Relaxed structures from a DFT study of interstitial O near the interface of amorphous Al2O3 on β-Ga2O3(-201)

They can include metastable forms and reference structures, such as a clean host or a free molecule. Learned potentials proposed many of the starting structures, and made any amorphous part.

A periodic cell (Al48Ga60O163), relaxed in r2SCAN:
271
Lattice="10.5862 0 0 0.3246 10.5813 0 0 0 25.3893" pbc="T T T"
Al 0.464 9.944 0.024
Ga 5.977 8.696 0.123
Ga 3.685 6.676 0.213
Ga 9.886 2.273 0.333
Ga 7.839 0.159 0.421
Ga 1.698 4.253 0.433
O 3.386 4.874 0.817
O 5.454 6.961 0.788
O 7.609 9.093 1.036
O 0.992 2.689 1.079
O 6.212 4.034 1.146
O 0.398 5.527 1.066
O 4.769 9.97 1.103
O 9.601 0.489 1.172
O 3.887 1.928 1.234
O 8.393 6.153 1.151
O 6.659 1.45 1.259
O 2.617 7.71 1.28
O 10.5 8.511 1.301
O 1.858 10.448 1.308
O 8.828 3.405 1.401
Ga 6.474 5.903 2.008
Ga 4.353 3.785 2.081
Ga 2.091 1.625 2.223
Ga 1.049 7.21 2.243
Ga 8.706 8.047 2.179
Ga 3.22 9.296 2.161
Ga 5.077 0.819 2.416
Ga 7.283 2.917 2.466
Ga 9.408 4.969 2.461
Ga 10.86 10.14 2.622
O 4.955 5.332 3.126
O 2.777 3.234 3.156
O 9.908 6.746 3.246
O 7.134 7.381 3.153
O 3.331 0.41 3.298
O 5.518 2.555 3.326
O 7.678 4.668 3.325
O 2.085 6.054 3.424
O 4.296 8.211 3.406
O 1.502 8.857 3.404
O 9.272 9.484 3.43
O 0.648 1.102 3.479
O 6.47 10.286 3.502
O 8.339 1.795 3.589
O 10.54 3.954 3.561
Ga 3.796 6.52 3.948
Ga 5.996 8.566 3.989
Ga 7.81 0.128 4.149
Ga 10.026 2.288 4.134
Ga 1.677 4.38 4.068
Ga 9.76 6.943 5.12
Ga 3.214 0.559 5.154
Ga 5.39 2.703 5.185
Ga 7.575 4.82 5.158
Ga 1.402 8.992 5.247
O 4.915 1.011 5.712
O 7.089 3.141 5.737
O 9.28 5.256 5.693
O 0.859 7.318 5.738
O 8.614 8.178 5.846
O 3.088 9.47 5.75
O 4.218 3.893 5.908
O 1.505 4.524 5.932
O 6.434 5.997 5.945
O 3.675 6.648 5.857
O 5.857 8.761 5.874
O 7.702 0.332 5.985
O 2.089 1.761 5.96
O 9.898 2.426 5.979
O 10.817 10.222 5.959
Ga 10.334 4.184 6.946
Ga 4.839 5.436 6.918
Ga 7.063 7.605 6.875
Ga 0.531 1.177 6.979
Ga 8.132 2.067 6.989
Ga 2.708 3.287 6.982
Ga 1.908 6.275 6.961
Ga 4.117 8.399 6.956
Ga 9.258 9.648 6.965
Ga 6.269 10.567 6.981
O 9.342 0.823 7.998
O 6.578 1.517 8.016
O 0.934 2.933 7.989
O 8.759 3.631 7.955
O 3.113 5.055 7.984
O 0.363 5.695 8.004
O 8.185 6.588 8.005
O 5.302 7.16 7.974
O 2.547 7.817 7.952
O 7.476 9.315 7.958
O 4.74 9.943 7.977
O 1.576 0.108 8.205
O 3.764 2.237 8.212
O 5.877 4.365 8.162
O 10.311 8.582 8.181
Ga 7.583 4.921 8.424
Ga 3.267 0.557 8.772
Ga 5.442 2.702 8.844
Ga 9.818 6.919 8.787
Ga 1.415 9.009 8.768
Ga 7.341 9.446 9.822
Ga 9.236 0.869 9.863
Ga 0.786 3.048 9.851
Ga 2.997 5.146 9.863
Ga 5.209 7.235 9.857
O 7.623 5.541 10.199
O 0.336 1.352 10.403
O 2.483 3.467 10.41
O 4.69 5.564 10.447
O 9.059 9.771 10.388
O 6.838 7.826 10.46
O 5.841 0.018 10.62
O 3.115 0.619 10.631
O 10.186 4.205 10.647
O 9.731 7.048 10.649
O 4.011 8.414 10.621
O 1.278 9.097 10.626
O 5.226 2.706 10.693
O 7.236 4.261 10.701
O 1.829 6.319 10.665
O 8.09 1.957 10.758
Ga 1.362 0.265 11.631
Ga 4.645 9.954 11.631
Ga 6.464 1.498 11.712
Ga 3.513 2.371 11.663
Ga 8.706 3.542 11.715
Ga 0.24 5.75 11.662
Ga 7.889 6.737 11.724
Ga 2.46 7.854 11.656
Ga 10.109 8.733 11.656
Ga 5.626 4.464 11.803
O 10.709 10.275 12.624
O 4.707 1.125 12.746
O 1.983 1.785 12.655
O 4.067 3.922 12.71
O 9.058 5.389 12.724
O 6.331 6.047 12.655
O 8.563 8.181 12.711
O 2.875 9.586 12.674
O 6.869 3.185 12.831
O 0.69 7.518 12.784
O 7.5 0.402 12.897
O 9.73 2.543 12.909
O 1.259 4.666 12.858
O 3.46 6.819 12.949
O 5.677 8.881 12.856
Ga 9.205 0.856 13.37
Ga 0.842 2.98 13.426
Ga 2.918 5.149 13.473
Ga 5.159 7.233 13.465
Ga 7.353 9.319 13.454
Al 2.778 9.704 14.443
Al 4.645 1.173 14.542
Al 6.867 3.322 14.601
Al 9.107 5.465 14.569
Al 0.543 7.616 14.597
O 4.433 10.115 14.968
O 6.262 1.708 15.063
O 8.533 3.848 15.088
O 10.742 5.945 15.101
O 1.283 0.222 15.153
O 9.072 0.952 15.207
O 5.647 4.503 15.227
O 2.147 8.207 15.162
O 0.743 2.907 15.252
O 2.853 5.028 15.279
O 7.99 6.647 15.305
O 5.318 7.335 15.313
O 7.25 9.446 15.29
O 3.507 2.281 15.374
O 9.971 8.73 15.404
Al 6.419 6.043 15.939
Al 1.845 1.685 16.03
Al 7.291 0.631 16.142
Al 4.041 3.873 16.109
Al 9.63 2.71 16.228
Al 5.541 9.013 16.182
Al 10.483 10.327 16.187
Al 1.332 5.123 16.45
Al 8.444 8.259 16.428
Al 2.323 8.276 16.967
O 5.635 0.072 17.099
O 0.1 1.348 17.137
O 7.962 2.233 17.082
O 10.456 4.155 17.2
O 1.48 6.753 17.344
O 6.73 8.026 17.346
O 3.931 9.005 17.273
O 8.714 10.172 17.255
O 2.632 4.148 17.442
O 6.926 5.213 17.404
O 1.022 9.424 17.462
O 2.594 0.996 17.56
O 5.08 3.49 17.677
O 9.293 7.165 17.706
Al 4.078 0.099 17.936
Al 6.962 3.379 18.108
Al 1.064 0.394 18.296
Al 8.198 5.915 18.375
Al 3.799 4.098 18.731
Al 0.311 7.403 18.687
Al 7.781 0.516 18.829
Al 10.202 4.083 18.932
O 8.45 4.229 19.008
Al 6.617 8.248 19.118
O 6.611 1.888 19.181
O 10.69 5.729 19.56
O 2.092 7.883 19.625
O 4.35 0.425 19.68
O 4.168 5.548 19.662
O 7.47 6.783 19.731
O 4.915 8.325 19.72
O 7.533 9.61 19.716
O 9.135 0.668 19.896
O 0.456 2.853 19.866
O 10.287 8.563 19.926
O 1.157 0.147 19.966
O 3.477 2.924 20.012
Al 3.599 7.16 20.115
Al 5.198 2.047 20.283
Al 1.929 3.055 20.827
Al 4.401 9.694 20.806
Al 10.522 1.256 20.905
Al 1.219 9.078 20.857
Al 9.047 9.588 20.87
O 5.808 3.707 20.967
Al 5.028 5.287 21.338
Al 0.321 5.814 21.306
Al 7.981 6.484 21.403
O 1.659 4.651 21.67
O 9.238 5.23 21.843
O 4.081 6.848 21.803
O 2.904 9.409 21.775
O 8.637 8.022 21.93
O 10.591 10.223 21.927
O 5.387 1.464 21.982
O 1.568 1.808 21.96
O 0.9 7.319 22.001
O 6.402 6.228 22.086
O 5.533 9.305 22.095
O 9.49 2.2 22.235
O 8.136 10.537 22.324
Al 6.152 0.059 22.749
Al 5.604 3.127 22.76
O 4.288 4.401 22.767
Al 5.478 7.63 22.832
Al 8.889 3.726 22.894
Al 9.255 0.64 23.214
Al 2.648 4.759 23.167
O 7.191 3.7 23.486
Al 3.099 9.405 23.561
Al 1.74 1.716 23.682
Al 0.974 7.369 23.735
Al 8.621 8.293 23.677
O 6.913 7.96 23.997
O 3.055 0.525 24.105
O 2.066 3.404 24.15
O 2.183 6.126 24.217
O 9.862 7.041 24.237
O 4.259 8.147 24.193
O 1.522 8.95 24.264
O 0.238 1.028 24.357
O 5.27 2.416 24.408
O 9.757 4.141 24.404
O 9.41 9.728 24.408
O 6.196 10.496 24.504
O 8.26 1.676 24.674
Al 4.488 0.971 25.147
Al 6.818 2.883 25.141
Al 9.581 5.656 25.289

A periodic cell (Al48Ga60O163, charge +1, net moment 1 μB), relaxed in r2SCAN:
271
Lattice="10.5862 0 0 0.3246 10.5813 0 0 0 25.3893" pbc="T T T"
Al 0.469 9.922 0.027
Ga 5.973 8.672 0.124
Ga 3.688 6.646 0.21
Ga 9.887 2.245 0.344
Ga 7.837 0.133 0.42
Ga 1.702 4.224 0.438
O 3.39 4.844 0.814
O 5.455 6.93 0.781
O 7.612 9.064 1.032
O 0.996 2.66 1.078
O 6.216 4.006 1.146
O 0.409 5.502 1.066
O 4.771 9.941 1.095
O 9.597 0.46 1.179
O 3.892 1.901 1.227
O 8.396 6.12 1.155
O 6.658 1.422 1.254
O 2.617 7.681 1.27
O 10.495 8.481 1.302
O 1.857 10.419 1.305
O 8.825 3.375 1.405
Ga 6.469 5.87 2.009
Ga 4.353 3.748 2.075
Ga 2.089 1.589 2.22
Ga 1.049 7.172 2.228
Ga 8.701 8.011 2.177
Ga 3.221 9.263 2.151
Ga 5.079 0.78 2.405
Ga 7.28 2.886 2.468
Ga 9.392 4.934 2.47
Ga 10.852 10.101 2.623
O 4.954 5.293 3.12
O 7.135 7.344 3.149
O 2.779 3.195 3.155
O 9.907 6.702 3.246
O 3.33 0.373 3.284
O 5.517 2.513 3.324
O 7.677 4.624 3.349
O 2.084 6.02 3.414
O 4.298 8.177 3.404
O 1.504 8.819 3.389
O 0.642 1.065 3.483
O 9.271 9.431 3.452
O 6.465 10.245 3.499
O 8.333 1.756 3.592
O 10.532 3.919 3.562
Ga 3.797 6.483 3.934
Ga 5.999 8.523 3.995
Ga 7.804 0.09 4.14
Ga 10.019 2.254 4.132
Ga 1.673 4.345 4.051
Ga 3.215 0.511 5.135
Ga 9.771 6.869 5.112
Ga 5.396 2.638 5.178
Ga 7.574 4.757 5.194
Ga 1.401 8.942 5.223
O 4.91 0.953 5.712
O 9.276 5.2 5.722
O 0.863 7.272 5.726
O 3.081 9.426 5.737
O 7.087 3.075 5.752
O 3.681 6.598 5.846
O 2.089 1.705 5.949
O 4.246 3.832 5.933
O 1.509 4.478 5.915
O 6.426 5.949 5.939
O 8.626 8.036 5.936
O 5.879 8.701 5.879
O 7.7 0.25 5.984
O 9.886 2.383 5.984
O 10.812 10.154 5.951
Ga 0.528 1.119 6.947
Ga 2.701 3.243 6.949
Ga 4.865 5.378 6.923
Ga 1.916 6.226 6.923
Ga 7.07 7.476 6.937
Ga 4.116 8.344 6.909
Ga 8.124 2.017 6.999
Ga 10.307 4.135 6.965
Ga 9.257 9.572 6.95
Ga 6.272 10.473 6.954
O 5.294 7.127 7.948
O 2.551 7.764 7.95
O 9.348 0.754 7.964
O 6.565 1.435 8.005
O 0.945 2.889 7.96
O 8.75 3.562 8.013
O 3.113 5.017 7.957
O 0.372 5.651 7.988
O 7.48 9.212 7.96
O 4.735 9.877 7.966
O 1.56 0.056 8.2
O 3.742 2.192 8.215
O 5.896 4.327 8.218
O 8.093 6.412 8.225
O 10.289 8.516 8.203
Ga 3.26 0.494 8.74
Ga 5.425 2.647 8.778
Ga 7.585 4.748 8.794
Ga 9.799 6.838 8.77
Ga 1.404 8.95 8.754
Ga 9.26 0.858 9.803
Ga 0.847 3.028 9.802
Ga 2.939 5.184 9.807
Ga 5.159 7.305 9.797
Ga 7.376 9.321 9.808
O 0.343 1.36 10.381
O 2.523 3.486 10.385
O 4.632 5.638 10.362
O 6.862 7.665 10.402
O 9.049 9.787 10.393
O 8.091 2.065 10.542
O 10.281 4.273 10.535
O 6.17 10.523 10.528
O 3.139 0.657 10.606
O 1.814 6.369 10.643
O 9.658 6.993 10.641
O 3.997 8.464 10.604
O 1.255 9.109 10.619
O 5.376 2.804 10.683
O 7.454 4.809 10.709
Ga 6.52 1.405 11.495
Ga 8.81 3.613 11.484
Ga 1.355 0.294 11.622
Ga 3.554 2.417 11.636
Ga 5.594 4.648 11.63
Ga 2.447 7.897 11.646
Ga 4.63 9.993 11.615
Ga 0.259 5.8 11.669
Ga 7.899 6.63 11.692
Ga 10.082 8.754 11.663
O 2.028 1.815 12.642
O 4.085 4.008 12.621
O 6.28 6.137 12.637
O 10.698 10.312 12.626
O 4.759 1.187 12.665
O 9.804 2.567 12.73
O 9.116 5.418 12.724
O 8.532 8.158 12.677
O 2.866 9.632 12.656
O 7.542 0.381 12.758
O 7.367 2.826 12.815
O 1.282 4.708 12.836
O 0.676 7.566 12.771
O 5.673 8.944 12.833
O 3.446 6.874 12.938
Ga 9.197 0.942 13.341
O 6.56 3.746 13.326
Ga 0.864 3.017 13.377
Ga 7.366 9.334 13.428
Ga 2.936 5.191 13.463
Ga 5.135 7.311 13.473
Al 2.753 9.784 14.424
Al 4.627 1.264 14.467
Al 9.117 5.56 14.545
Al 0.532 7.703 14.586
O 4.408 10.21 14.924
O 6.232 1.738 15.004
O 1.264 0.304 15.142
O 8.646 3.951 15.069
O 10.742 6.042 15.099
O 9.05 1.05 15.177
O 0.757 2.957 15.205
O 2.125 8.293 15.152
Al 6.943 3.372 15.274
O 2.837 5.087 15.268
O 7.966 6.705 15.318
O 5.277 7.431 15.311
O 7.242 9.494 15.273
O 3.516 2.368 15.357
O 9.942 8.809 15.404
O 5.618 4.616 15.472
Al 1.867 1.755 15.997
Al 7.198 0.66 16.13
Al 6.388 6.22 16.092
Al 9.694 2.828 16.159
Al 4.017 3.959 16.159
Al 5.49 9.095 16.151
Al 10.449 10.428 16.177
Al 1.343 5.225 16.44
Al 8.44 8.246 16.384
O 7.726 2.534 16.821
Al 2.283 8.376 16.96
O 5.595 0.114 17.073
O 10.618 1.451 17.136
O 10.499 4.223 17.19
O 1.471 6.837 17.336
O 6.695 8.013 17.313
O 3.896 9.089 17.251
O 8.66 10.347 17.268
O 0.99 9.535 17.442
O 2.655 4.24 17.455
O 6.957 5.277 17.483
O 2.56 1.088 17.554
O 9.296 7.214 17.705
O 5.081 3.484 17.776
Al 4.04 0.166 17.922
Al 6.937 3.45 18.206
Al 1.019 0.497 18.301
Al 8.285 5.917 18.42
Al 0.322 7.424 18.708
Al 3.786 4.115 18.777
Al 7.773 0.45 18.905
Al 10.25 4.075 18.923
O 8.497 4.2 19.009
Al 6.609 8.208 19.116
O 6.678 1.872 19.16
O 10.674 5.74 19.555
O 2.085 7.898 19.62
O 4.366 0.442 19.66
O 4.161 5.568 19.679
O 7.501 6.775 19.747
O 4.908 8.325 19.703
O 7.534 9.556 19.734
O 0.484 2.835 19.847
O 9.148 0.644 19.918
O 10.292 8.569 19.938
O 1.164 0.161 19.956
O 3.474 2.922 20.033
Al 3.587 7.176 20.136
Al 5.221 2.053 20.257
Al 1.933 3.04 20.848
Al 4.42 9.706 20.793
Al 10.531 1.242 20.93
O 5.828 3.714 20.922
Al 1.233 9.095 20.856
Al 9.065 9.557 20.913
Al 5.031 5.291 21.336
Al 0.32 5.807 21.313
Al 7.988 6.475 21.428
O 1.655 4.64 21.67
O 9.242 5.216 21.845
O 4.085 6.852 21.814
O 2.921 9.41 21.761
O 10.611 10.209 21.94
O 5.42 1.462 21.952
O 1.56 1.793 21.971
O 0.912 7.306 22.001
O 8.656 8.005 21.954
O 6.402 6.222 22.087
O 5.551 9.302 22.078
O 9.498 2.186 22.236
O 8.15 10.528 22.32
Al 6.166 0.054 22.745
Al 5.617 3.115 22.746
O 4.292 4.376 22.736
Al 5.483 7.632 22.835
Al 8.898 3.711 22.899
Al 9.26 0.629 23.229
Al 2.657 4.743 23.166
O 7.197 3.685 23.475
Al 3.106 9.395 23.557
Al 1.742 1.701 23.694
Al 0.987 7.352 23.736
Al 8.63 8.265 23.705
O 6.918 7.945 23.998
O 3.061 0.514 24.099
O 2.072 3.391 24.148
O 2.205 6.115 24.211
O 9.876 7.017 24.246
O 4.271 8.148 24.19
O 1.529 8.937 24.259
O 0.239 1.011 24.364
O 5.276 2.4 24.391
O 9.762 4.12 24.408
O 9.415 9.711 24.411
O 6.205 10.483 24.497
O 8.264 1.656 24.672
Al 4.496 0.956 25.138
Al 6.822 2.864 25.136
Al 9.591 5.631 25.296

A periodic cell (Al48Ga60O163, charge +2), relaxed in r2SCAN:
271
Lattice="10.5862 0 0 0.3246 10.5813 0 0 0 25.3893" pbc="T T T"
Al 0.463 9.922 0.033
Ga 5.96 8.676 0.133
Ga 3.678 6.65 0.214
Ga 9.88 2.245 0.35
Ga 7.83 0.138 0.431
Ga 1.697 4.221 0.451
O 3.388 4.847 0.802
O 5.449 6.932 0.775
O 7.611 9.059 1.018
O 0.992 2.652 1.07
O 6.207 4.009 1.145
O 0.407 5.5 1.063
O 4.764 9.949 1.091
O 9.591 0.462 1.174
O 6.653 1.43 1.247
O 3.886 1.906 1.228
O 8.39 6.121 1.153
O 2.607 7.69 1.264
O 10.49 8.484 1.296
O 1.85 10.422 1.302
O 8.812 3.382 1.393
Ga 6.466 5.872 2.009
Ga 4.347 3.753 2.077
Ga 2.082 1.592 2.227
Ga 1.044 7.177 2.233
Ga 8.698 8.014 2.181
Ga 3.212 9.267 2.159
Ga 5.071 0.788 2.415
Ga 7.273 2.892 2.475
Ga 9.384 4.939 2.476
Ga 10.847 10.105 2.629
O 2.768 3.205 3.143
O 4.946 5.301 3.112
O 7.126 7.351 3.14
O 9.902 6.707 3.245
O 3.323 0.376 3.284
O 5.511 2.518 3.324
O 7.67 4.628 3.349
O 2.082 6.022 3.408
O 4.295 8.179 3.397
O 1.5 8.822 3.388
O 9.263 9.436 3.444
O 0.636 1.069 3.479
O 6.464 10.245 3.488
O 8.332 1.757 3.583
O 10.529 3.919 3.552
Ga 3.792 6.488 3.941
Ga 5.993 8.527 3.999
Ga 7.799 0.094 4.143
Ga 10.015 2.257 4.137
Ga 1.666 4.351 4.054
Ga 3.214 0.51 5.141
Ga 9.771 6.869 5.117
Ga 5.396 2.638 5.184
Ga 7.574 4.757 5.199
Ga 1.401 8.941 5.227
O 4.912 0.949 5.706
O 7.09 3.072 5.747
O 9.278 5.197 5.716
O 0.866 7.269 5.722
O 3.083 9.422 5.733
O 3.68 6.598 5.847
O 2.086 1.707 5.945
O 4.244 3.834 5.929
O 1.508 4.479 5.915
O 6.424 5.951 5.935
O 8.624 8.038 5.933
O 5.878 8.701 5.879
O 10.811 10.155 5.945
O 7.699 0.25 5.983
O 9.884 2.384 5.984
Ga 0.527 1.119 6.946
Ga 2.7 3.244 6.949
Ga 4.866 5.377 6.923
Ga 1.916 6.225 6.927
Ga 7.069 7.477 6.937
Ga 4.116 8.344 6.914
Ga 9.256 9.573 6.949
Ga 8.123 2.018 7.003
Ga 10.306 4.135 6.968
Ga 6.272 10.473 6.957
O 5.295 7.125 7.949
O 2.551 7.764 7.949
O 9.349 0.752 7.961
O 6.563 1.436 8.002
O 0.944 2.888 7.961
O 8.749 3.564 8.011
O 3.115 5.016 7.958
O 0.372 5.651 7.987
O 7.481 9.212 7.962
O 4.734 9.877 7.965
O 1.559 0.057 8.196
O 3.742 2.193 8.213
O 5.898 4.327 8.216
O 8.091 6.413 8.225
O 10.288 8.517 8.201
Ga 3.259 0.496 8.736
Ga 5.425 2.648 8.777
Ga 7.585 4.748 8.796
Ga 9.798 6.839 8.766
Ga 1.404 8.95 8.751
Ga 9.267 0.852 9.801
Ga 0.845 3.025 9.803
Ga 2.951 5.175 9.809
Ga 5.167 7.293 9.799
Ga 7.381 9.32 9.81
O 0.349 1.354 10.385
O 2.522 3.48 10.389
O 4.641 5.63 10.376
O 6.868 7.663 10.409
O 9.056 9.782 10.398
O 8.098 2.06 10.532
O 10.277 4.262 10.543
O 6.182 10.524 10.535
O 3.143 0.652 10.603
O 1.822 6.359 10.644
O 9.664 6.989 10.639
O 4.008 8.457 10.605
O 1.262 9.103 10.617
O 5.372 2.802 10.68
O 7.456 4.814 10.71
Ga 6.528 1.415 11.501
Ga 8.802 3.604 11.495
Ga 1.364 0.286 11.618
Ga 3.559 2.406 11.627
Ga 5.609 4.631 11.641
Ga 2.455 7.891 11.638
Ga 4.64 9.989 11.606
Ga 0.265 5.79 11.661
Ga 7.913 6.622 11.685
Ga 10.092 8.746 11.659
O 4.082 4 12.622
O 6.287 6.139 12.645
O 10.713 10.299 12.634
O 4.764 1.179 12.66
O 2.039 1.803 12.65
O 9.819 2.554 12.732
O 9.125 5.416 12.725
O 8.543 8.149 12.681
O 2.878 9.628 12.654
O 7.553 0.368 12.757
O 7.372 2.821 12.771
O 1.282 4.704 12.843
O 0.685 7.558 12.767
O 5.676 8.943 12.843
O 3.45 6.872 12.94
Ga 9.208 0.93 13.335
O 6.563 3.755 13.321
Ga 0.876 3.01 13.375
Ga 7.374 9.322 13.423
Ga 2.936 5.19 13.455
Ga 5.135 7.311 13.476
Al 2.767 9.778 14.417
Al 4.641 1.258 14.454
Al 9.13 5.554 14.54
Al 0.542 7.698 14.574
O 4.42 10.209 14.934
O 6.247 1.721 14.993
O 8.665 3.942 15.066
O 10.754 6.041 15.104
O 2.137 8.287 15.145
O 1.276 0.289 15.158
O 9.056 1.034 15.176
O 0.769 2.946 15.208
Al 6.955 3.362 15.217
O 2.847 5.082 15.263
O 7.979 6.695 15.325
O 5.287 7.425 15.315
O 7.257 9.485 15.273
O 3.534 2.361 15.355
O 9.959 8.802 15.407
O 5.63 4.599 15.481
Al 1.889 1.752 15.986
Al 7.23 0.657 16.107
Al 4.023 3.953 16.146
Al 6.397 6.21 16.086
Al 5.51 9.091 16.149
Al 9.705 2.822 16.159
Al 10.47 10.419 16.165
Al 1.355 5.222 16.431
Al 8.451 8.242 16.376
O 7.737 2.527 16.812
Al 2.303 8.368 16.943
O 5.626 0.111 17.088
O 10.619 1.438 17.142
O 10.517 4.219 17.191
O 1.496 6.831 17.341
O 6.706 8.014 17.317
O 3.909 9.089 17.253
O 8.674 10.333 17.27
O 2.674 4.233 17.448
O 6.956 5.283 17.491
O 1.002 9.516 17.457
O 2.576 1.089 17.551
O 9.309 7.221 17.71
O 5.1 3.465 17.799
Al 4.059 0.166 17.912
Al 6.954 3.458 18.185
Al 1.042 0.495 18.282
Al 8.287 5.926 18.422
Al 0.339 7.429 18.691
Al 3.793 4.116 18.777
Al 7.744 0.419 18.871
Al 10.255 4.087 18.92
O 8.504 4.205 19.004
Al 6.597 8.201 19.114
O 6.7 1.87 19.172
O 10.669 5.759 19.558
O 2.055 7.905 19.64
O 4.368 0.45 19.655
O 4.151 5.574 19.679
O 4.895 8.328 19.701
O 7.523 9.551 19.743
O 7.502 6.781 19.751
O 9.125 0.648 19.925
O 0.475 2.849 19.862
O 10.261 8.598 19.935
O 1.118 0.175 19.95
O 3.468 2.929 20.038
Al 3.57 7.181 20.135
Al 5.213 2.063 20.256
Al 4.42 9.713 20.79
Al 1.93 3.06 20.855
O 5.822 3.719 20.921
Al 1.225 9.104 20.883
Al 10.54 1.264 20.95
Al 9.02 9.557 20.954
Al 5.019 5.298 21.335
Al 0.31 5.813 21.316
Al 7.974 6.477 21.433
O 1.648 4.657 21.677
O 9.232 5.224 21.845
O 4.069 6.861 21.812
O 2.911 9.432 21.755
O 10.592 10.219 21.937
O 5.407 1.47 21.95
O 1.545 1.804 21.974
O 0.88 7.336 21.991
O 8.642 8.011 21.968
O 6.387 6.23 22.088
O 5.546 9.307 22.075
O 9.479 2.19 22.22
O 8.135 10.553 22.311
Al 6.148 0.064 22.749
O 4.283 4.379 22.733
Al 5.607 3.12 22.751
Al 5.466 7.639 22.838
Al 8.883 3.721 22.9
Al 9.247 0.635 23.246
Al 2.651 4.752 23.175
O 7.186 3.686 23.476
Al 3.098 9.405 23.56
Al 1.735 1.71 23.705
Al 0.975 7.363 23.738
Al 8.621 8.252 23.733
O 6.904 7.948 23.998
O 3.054 0.523 24.098
O 2.064 3.399 24.149
O 2.198 6.133 24.198
O 9.869 7.009 24.245
O 4.262 8.159 24.187
O 1.517 8.948 24.248
O 0.226 1.016 24.355
O 5.271 2.395 24.392
O 9.756 4.116 24.401
O 9.405 9.71 24.403
O 6.197 10.488 24.496
O 8.258 1.653 24.663
Al 6.817 2.863 25.148
Al 4.486 0.953 25.151
Al 9.588 5.622 25.301
